An O atom (bonded to 1 In, 1 Ga and 2 Zn; 3.94 Å from the defect) at interstitial H (charge +1; as a hydroxyl; nearest metals Zn at 2.3 Å, Zn at 2.4 Å, Ga at 2.5 Å, Ga at 2.8 Å and In at 3.2 Å) in amorphous phase of InGaZnO4 (270 K/ps quench) was studied in HSE06 on r2SCAN geometries (remark: such values missed their lab check; a learned potential made the glass), where its ¹⁷O quadrupolar coupling constant C_Q equals 3.94 MHz.